Compound & Case & Functional & Remark & Result \\
\hline
diffusion of Si toward the bulk at the Al/Sc-terminated Al$_{3}$Sc(111) surface & θ_Si = 1.1 atoms/nm², lowest surface minimum → lowest subsurface minimum ≤ 2.15 Å deep & r2SCAN+rVV10 on rescaled rev-vdW-DF2 geometries & not checked against measurements; the saddle leads to a state with a displaced host atom & energy barrier for the entire pathway, neglecting zero-point vibrational energy 1.07 eV \\
Si(001)-2x1:Cl & reaction Ge2H6(g) + Cl* → GeH3* + GeH3Cl(g) (exchange with a surface group; the two bonds swap partners) at a surface Ge atom next to Ge, periodic surface cell, 2.36 nm² & r2SCAN+rVV10 & not checked against measurements; includes a rearrangement after desorption & E$_{a}$,overall incl. desorption (largest energy increase from any state to a later one) 2.14 eV \\
hydrogen in-diffusion at Cu(111) & 5 H adatoms per cell (9.9 per nm²), the least tightly bound one going from its lowest-energy adsorbed state to its lowest-energy absorbed state up to 2.15 Å deep, the rest staying on the surface & r2SCAN+rVV10 on rescaled rev-vdW-DF2 geometries & not checked against measurements; the saddle leads to a state with another adatom moved & energy barrier for the entire pathway, neglecting zero-point vibrational energy 0.89 eV \\
nitrogen in-diffusion at Ir(111) & θ_N = 1.7 atoms/nm², lowest surface minimum → lowest subsurface minimum ≤ 2.15 Å deep & BEEF-vdW on rescaled rev-vdW-DF2 geometries & - & energy barrier for the entire pathway, neglecting zero-point vibrational energy 2.03 eV \\
chlorinated m-HfO$_{2}$($\bar{1}$11) with 9.2 Cl/nm² & ligand transfer Cl* + HCOOH → HCOO* + HCl, which hands HCOO to a top Hf atom (originally bonded to 4 O and 3 Cl), 1.31 nm^2 surface supercell & r2SCAN+rVV10 & this method missed its lab check on barriers; a lower path may exist; includes a rearrangement after desorption; includes the strain of a crowded layer & E$_{a}$,overall (largest rise from any state to a later one, incl. desorption) 1.19 eV \\
Mo(110) with 3.6 F/nm² on the terrace & etch step *MoOF + *F → MoOF2(g) (the Mo is an adatom, and takes F from the terrace), 1.12 nm^2 surface supercell & rev-vdW-DF2//r2SCAN+rVV10 & not checked against measurements; a higher saddle may lie on the way; a lower path may exist; the open-shell product is less sure & E$_{a}$,overall (largest rise from any state to a later one, incl. desorption) 4.86 eV \\
fluorinated wz-ZnO(10$\bar{1}$0), 11.9 F nm⁻² & ligand transfer F* + Sn(acac)2 → acac* + SnF(acac), which hands acac to a top Zn atom (originally bonded to 4 F and 1 O), 1.34 nm^2 surface supercell & r2SCAN+rVV10 & this method missed its lab check on barriers; a higher saddle may lie on the way; a lower path may exist; the barrier may be largely the molecule's release from another site; the product has a lower form; the saddle may be that of another motion; the surface is metastable, as it has a lower form & E$_{a}$,overall (largest rise from any state to a later one, incl. desorption) 2.04 eV \\
mono-F-terminated Si(100)-(2×1) (one F bonded to each dimer atom) & etch step (*Si)2(*SiF)Si• + F2(g) → (*Si)2(*SiF)SiF + F(g) (the dangling bond taking F from F2), 1.18 nm^2 surface supercell & r2SCAN+rVV10 & this method missed its lab check on barriers; no saddle was found; other bonds change too; semilocal DFT tends to lower or remove radicals' barriers; the path was followed in a higher electronic state & E$_{a}$,overall (largest rise from any state to a later one, incl. desorption) 3.74 eV \\
oxygen in-diffusion at Ru(0001) & θ_O = 1.7 atoms/nm², lowest surface minimum → lowest subsurface minimum ≤ 2.15 Å deep & r2SCAN+rVV10 on rescaled rev-vdW-DF2 geometries & - & energy barrier for the entire pathway, neglecting zero-point vibrational energy 4.14 eV \\
outward diffusion of H at the ferromagnetic Co(0001) surface & H_sub → H_ads at 2.1 atoms nm⁻², minimum-energy sites, subsurface site taken within the first 2.15 Å & RPBE on rescaled rev-vdW-DF2 geometries & - & energy barrier for the entire pathway, neglecting zero-point vibrational energy 0.13 eV \\
inward hydrogen diffusion at CoSi$_{2}$(111) (Si-terminated) & 10.1 H/nm² adlayer (5/cell), weakest-bound atom, subsurface ≤ 2.58 Å deep → 2.58–5.16 Å deep, most stable site of each range, rest on the surface & BEEF-vdW on rescaled rev-vdW-DF2 geometries & not checked against measurements; the thin clean slab is slightly more stable with its upper planes slid & energy barrier for the entire pathway, neglecting zero-point vibrational energy 0.19 eV \\
outward diffusion of S at the Rh(111) surface & 1.8 S atoms/nm², from its most stable site 2.15 to 4.3 Å deep to that up to 2.15 Å deep & RPBE on rescaled rev-vdW-DF2 geometries & not checked against measurements; the saddle leads to a state with a displaced host atom & energy barrier for the entire pathway, neglecting zero-point vibrational energy 0.67 eV \\
hydroxylated (101) surface of α-cristobalite SiO$_{2}$ with 4.9 single silanol groups nm⁻² & etch step (*NH)(*O)2SiF + HF(g) + HF(g) → (*O)2SiF2···*NH2 + HF(g) (HF adding across the Si-N back bond, with a second HF as the proton's relay; NH in place of one of the site's O neighbours), 1.63 nm^2 surface supercell & ωB97M-V//r2SCAN+rVV10 & r2SCAN+rVV10 missed its lab check on barriers; a better way to the gas may need less & E$_{a}$,overall (largest rise from any state to a later one, incl. desorption) 0.63 eV \\
hydroxylated monoclinic ZrO2(001), with 7.5 bridging OH per nm² & reaction O-H* + HfCp(NMe2)3 → O-Hf(C5H5)(NMe2)2* + HNMe2 (first ligand exchange), slab area 1.07 nm² per cell & r2SCAN+rVV10 & this method missed its lab check on barriers; crowded by its periodic images; includes a rearrangement after desorption & overall ΔE‡ including the desorption step (greatest rise from any state to any that follows it) 0.22 eV \\
boron in-diffusion at Ta(110) & B areal density 1.6 nm⁻², from the energetically preferred site in the top 2.15 Å to that 2.15–4.3 Å below the surface & RPBE on rescaled rev-vdW-DF2 geometries & not checked against measurements & energy barrier for the entire pathway, neglecting zero-point vibrational energy 1.53 eV \\
carbon in-diffusion at W(110) & C areal density 1.8 nm⁻², from the energetically preferred site in the top 2.15 Å to that 2.15–4.3 Å below the surface & r2SCAN+rVV10 on rescaled rev-vdW-DF2 geometries & - & energy barrier for the entire pathway, neglecting zero-point vibrational energy 2.70 eV \\
H diffusion away from the bulk at the Al-terminated Al$_{3}$Ta(110) surface & 1.4 H atoms/nm², from the lowest-energy site at a depth of 2.15–4.3 Å to the lowest-energy site within 2.15 Å below the surface & r2SCAN+rVV10 on rescaled rev-vdW-DF2 geometries & not checked against measurements & energy barrier for the entire pathway, neglecting zero-point vibrational energy 0.37 eV \\
inward hydrogen diffusion at RuAl(100) (Al-terminated) & H areal density 1.4 nm⁻², from the energetically preferred site in the top 2.15 Å to that 2.15–4.3 Å below the surface & BEEF-vdW on rescaled rev-vdW-DF2 geometries & not checked against measurements; has an imaginary mode, so a lower structure may lie near & energy barrier for the entire pathway, neglecting zero-point vibrational energy 0.15 eV \\
inward hydrogen diffusion at NiSi$_{2}$(111) (Si-terminated) & H areal density 2.0 nm⁻², from the energetically preferred site in the top 2.58 Å to that 2.58–5.16 Å below the surface & rev-vdW-DF2 & not checked against measurements & energy barrier for the entire pathway, neglecting zero-point vibrational energy 0.68 eV; zero-point energy correction to the barrier -0.12 eV; kinetic prefactor (300 °C) 1.4e+13 s⁻¹ \\